* rutile MgF2 (P42/mnm), Sr on Mg's site: r2SCAN (remark: this charge state isn't settled) distance from the Sr atom to its nearest neighbour, F (charge +1) 2.22 Å, displacement of the Sr atom from the lattice site (charge +1) 0.46 Å